Simulation summary

Within r2SCAN, the (1 1 0) surface of nickel zinc silicide (Ni$_2$ZnSi) [P4/mmm, No. 123] (without spin polarization) is found to have an electron work function of 4.78 eV.